When Sr6ZrTi3Tc2O18 [C2/m] is calculated with r²SCAN+U, the gain of a spin spiral over the lowest collinear order is 2.1 meV per magnetic atom, the twist of the spin spiral is 160 ° per nm, the period of the spin spiral is 23 Å and the angle from collinear of the spiral's nearest spins that turn is 89 °.

We ran r2SCAN on Mn₂CrTe₃ [Ibam, #72] and found that its gain of a spin spiral over the lowest collinear order is 1.8 meV per magnetic atom, its twist of the spin spiral is 321 ° per nm, its period of the spin spiral is 11 Å and its angle from collinear of the spiral's nearest spins that turn is 15 °.